First-principles data

With r2SCAN, we obtain for an In atom (bonded to 4 O; 2.98 Å from the defect) at an O vacancy holding one H (charge -1; as H on metal; the missing O was bonded to 2 In and 2 Ga; nearest metals Ga at 1.8 Å, Ga at 2.3 Å, In at 2.5 Å, Zn at 3.4 Å and In at 3.5 Å) in InGaZnO$_{4}$ quenched into the amorphous state at 270 K ps⁻¹ (remark: such values missed their lab check, which had only other elements; a learned potential made the glass; the structure isn't a minimum in HSE06; it may ionize in a larger cell; metals trap two of the electrons, and in HSE06 such forms are almost never as stable as charge +1; includes a lasting rearrangement of the glass) a C_Q(¹¹⁵In) of 230 MHz and a quadrupole asymmetry parameter η of 0.82.